r2SCAN ΔSCF on r2SCAN+rVV10 geometries predicts that a surface Ta atom (bonded to 5 N, and to N of the adsorbate; 0.5 Å below the adsorbate-free surface's top heavy atom; one of 3 alike) beside intact adsorbed benzotriazole on clean c-TaN(100) with a distorted structure (θ = 0.65 nm⁻²) (remark: its lab check passed, but had no case like this; the thin slab distorts; the surface is metastable, as it has a lower form; the slab is probably too thin, so it may be 0.4 eV off) has a Ta 4f7/2 binding energy shift relative to the substrate peak of -0.09 eV, an initial-state contribution to the Ta 4f7/2 core-level shift relative to the substrate peak of -0.21 eV and a final-state (screening) contribution to the Ta 4f7/2 binding energy shift from the substrate line of 0.12 eV.